Calculations on Ho2Cu2Sn (Cmmm) with r2SCAN yield a formation energy of -0.52 eV/atom.

With r2SCAN+rVV10, we obtain for BiInO2 (P6_3/mmc) a density of 8.90 g/cm³, an energy above competing phases of 59 meV/atom, a cohesive energy of 4.14 eV/atom and a states at Fermi level of 0.13 per eV per atom.

With optB86b-vdW, we obtain for CuSbSe (Pnma) a volume of 25.0 Å³/atom.

With r2SCAN, we obtain for Ta5Ga3 (I4/mcm) a volume of 16.6 Å³/atom.